First-principles data

- amorphous-phase InGaZnO₄, metal with a share of the trapped electrons at interstitial H (charge -1; with two electrons trapped on metals): HSE06 ΔSCF on r2SCAN geometries (remark: not checked against measurements; a learned potential made the glass; some sites may ionize in a larger cell; some sites include a lasting rearrangement of the glass; most sites are probably less stable than at charge +1) 1-sigma scatter of the Ga 2p core-electron binding energy shift (ΔCEBE) across 18 sites where the atom concerned is gallium 0.26 eV